When Ge2Sc2S2Te3 (space group Cm) (at 6 GPa) is calculated with PBE, the calculated VBM–CBM gap is 0.29 eV.